Computed values

Crystal  Symmetry  System  Method  log₁₀ D*_Li (800 K, perfect crystal, MD with DFT-corrected potential, value or upper limit) [cm²/s]  log₁₀ of the MD-simulated 800 K Li ionic conductivity σ (defect-free lattice, DFT-corrected machine-learning potential, may be an upper limit) [S/cm]  Activation energy for Li diffusion in the perfect crystal from MD with a DFT-corrected potential [eV]
MgLi14F16  I4/mmm, no. 139  element: Li, temperature: 800, vacancies: 0  PET-MAD corrected by r2SCAN, by classical dynamics  -6.11  -0.92  0.58